Simulation summary

compound	space group	system	theory	remark	substitution energy [eV]
fergusonite NbO4Y	-	strontium-on-niobium substitution (Sr_Nb), site fraction 1/4	r²SCAN	-	8.18
InSSbSn	R3m, #160	gallium-on-indium substitution (Ga_In), site fraction 1/8	r2SCAN+SOC	doubtful: it includes the strain energy of another functional's geometry	0.19
Mn3Ru3ZnP4	P-6m2	Se substituting for P (9-fold site), 1 in 12	PBEsol	-	1.88
Cu2SnTe3	Cm, #8	gold-on-copper substitution (Au_Cu), site fraction 1/10	HSE06	doubtful: it includes the strain energy of another functional's geometry	0.38
N4NbZr3	R-3m, #166	molybdenum-on-niobium substitution (Mo_Nb), site fraction 1/4	r²SCAN	-	1.72
CuNiTi4	P4/mmm, #123	cobalt-on-nickel substitution (Co_Ni), site fraction 1/4	MACE-MPA-0 (machine-learned potential)	-	0.10
Si7GeSn6	Imm2	Mg substituting for Sn (site 6 of 6), 1 in 12	HSE06	doubtful: it includes the strain energy of another functional's geometry	1.66
AsNi2	Fm-3m, #225	iron-on-nickel substitution (Fe_Ni), site fraction 1/16	MACE-MPA-0 (machine-learned potential)	-	0.43
CdI2-type SiS2	P-3m1	Se substituting for Si, 1 in 9	rev-vdW-DF2	-	2.53
MgTe2	Pnnm, #58	antimony-on-tellurium substitution (Sb_Te), site fraction 1/32	PET-OMat-S (machine-learned potential)	-	1.02
In2Se4Zn	I4_1/amd, #141	gallium-on-zinc substitution (Ga_Zn), site fraction 1/4	PBEsol	-	0.49
Al5GaN5P	R3, #146	boron-on-aluminum substitution (B_Al) (site 1 of 3), site fraction 1/10	LDA	doubtful: it includes the strain energy of another functional's geometry	1.64
SnTiO3	P-1	Pb substituting for Sn, 1 in 6	r²SCAN	-	-0.19
Cu2S4SiZn	Pc, #7	antimony-on-silicon substitution (Sb_Si), site fraction 1/4	PBEsol	-	2.49
SnTi3	Pm-3m, #221	beryllium-on-tin substitution (Be_Sn), site fraction 1/8	HSE06	-	1.69
CsSe8Ti5	C2/m, #12	bromine-on-selenium substitution (Br_Se) (site 3 of 4), site fraction 1/16	HSE06	doubtful: it includes the strain energy of another functional's geometry	0.23
CsRb2IrO4	I-4m2	F substituting for O, 1 in 16	r2SCAN+rVV10	-	-2.09
SrMnNiAs2	I-4m2	Fe substituting for Mn, 1 in 5	MACE-MPA-0 (machine-learned potential)	-	0.25
InSb-IV	Cmcm, #63	yttrium-on-indium substitution (Y_In) (site 1 of 2), site fraction 1/12	LDA	doubtful: it includes the strain energy of another functional's geometry	-1.88
ordered Ge0.125Si0.875	R-3m, #166	antimony-on-germanium substitution (Sb_Ge), +0.8% biaxial strain in the (0001) plane (cubic {111}), 1 in 4 substituted	SevenNet-l3i5 (machine-learned potential)	-	0.08
Cs3GaP2	P2_1/c, #14	mercury-on-gallium substitution (Hg_Ga) (site 1 of 2), site fraction 1/8	HSE06	doubtful: it includes the strain energy of another functional's geometry	1.69
BaLa2Te4	Cmcm, #63	antimony-on-tellurium substitution (Sb_Te) (next to 2 Ba and 2 La), site fraction 1/16	r2SCAN+D3(BJ)-ATM	doubtful: it includes the strain energy of another functional's geometry	2.37
O4SnSr2	P4_2/ncm, #138	scandium-on-strontium substitution (Sc_Sr), site fraction 1/8	MACE-MPA-0 (machine-learned potential)	-	-0.79
B2BaGeO6	R-3, #148	nitrogen-on-oxygen substitution (N_O), site fraction 1/24	HSE06	-	4.89
Ba2Cu5LaS6	C2/m, #12	antimony-on-sulfur substitution (Sb_S) (3-fold site), site fraction 1/12	r2SCAN+D3(BJ)	-	2.48
beta-Ti3Au	Pm-3n	Si substituting for Au, 1 in 8	BEEF-vdW	-	-0.68
Co3FeSc2	R-3m, #166	hafnium-on-scandium substitution (Hf_Sc), site fraction 1/8	r²SCAN	-	0.05
Ti12AgZn3	P4/mmm	Cu substituting for Zn (site 2 of 2), 1 in 6	HSE06	-	0.66
Cd4STe5Zn2	Cm, #8	antimony-on-tellurium substitution (Sb_Te) (site 1 of 5), site fraction 1/15	r²SCAN	-	1.81
GePt2	P31m, #157	nickel-on-platinum substitution (Ni_Pt) (11-fold site), site fraction 1/18	r2SCAN+rVV10	-	0.32
δ-Al3Pd2	P-3m1, #164	zinc-on-palladium substitution (Zn_Pd), site fraction 1/18	r2SCAN+SOC	doubtful: it includes the strain energy of another functional's geometry	1.81
Sc4Si3	I-43d, #220	carbon-on-silicon substitution (C_Si), site fraction 1/12	r²SCAN	-	1.46